Computed values

Ag1 Sn1 Y1 (P63mc) by r2SCAN → heat of formation -0.7 eV/atom
Mo1 O4 Zn1 (P2/c) by r2SCAN+rVV10 → heat of formation -2.0 eV/atom; vs experimental value: Mo1 O4 Zn1 (P-1): formation enthalpy -1139.7 kJ/mol
Al1 Sc1 Si1 (P-62m) by r2SCAN → heat of formation -0.6 eV/atom
Mg1 O5 Te2 (Pbcn) by r2SCAN → heat of formation -1.6 eV/atom
Cu2 Hg1 S2 Se2 Sn1 (C2) by r2SCAN → heat of formation -0.4 eV/atom
Au1 Cu1 O3 Si1 (Cc), nonmagnetic calculation by r2SCAN → heat of formation -1.5 eV/atom
NaZn2GaTe4 (I-42m) by r2SCAN → heat of formation -0.6 eV/atom
Ca2 In1 Pd2 (C2/c) by r2SCAN → heat of formation -0.8 eV/atom
ZnMnSnO4 (P4122) by r2SCAN+U → heat of formation -1.9 eV/atom
AgCr3O8 (C2/m) by r2SCAN+U → heat of formation -1.6 eV/atom
Hf5O2 (C2/c) by r2SCAN → heat of formation -1.7 eV/atom
In2 Mg2 S4 Se1 (P-3m1) by HSE06+D3 → heat of formation -1.1 eV/atom
Hg1 Pd1 Sr2 (Fm-3m) by r2SCAN+rVV10 → heat of formation -0.5 eV/atom
Au1 K3 Sn4 (Pmmn) by r2SCAN+rVV10 → heat of formation -0.4 eV/atom
Pt2 S3 (R-3m) by r2SCAN+rVV10 → heat of formation -0.4 eV/atom
Bi1 Mo1 O4 (Pnna) by r2SCAN → heat of formation -1.8 eV/atom
melilite-type Ba2ZnGe2O7 by HSE06 → heat of formation -2.3 eV/atom
Fe2 Ga1 Ni5 (Fmmm) by r2SCAN → heat of formation -0.2 eV/atom
Hf3 O8 Sn1 (P2) by HSE06 → heat of formation -3.1 eV/atom
Li1 Sr3 Tl1 (Cmcm) by r2SCAN+rVV10 → heat of formation -0.2 eV/atom
LiPN2 (I-42d) by r2SCAN → heat of formation -1.0 eV/atom
Mn2 Tm1 (P63/mmc) by r2SCAN → heat of formation -0.1 eV/atom
Ga1 Nd1 O3 (Pnma) by r2SCAN → heat of formation -2.9 eV/atom
B4 Ba2 O11 Sc2 (C2/c) by r2SCAN → heat of formation -3.2 eV/atom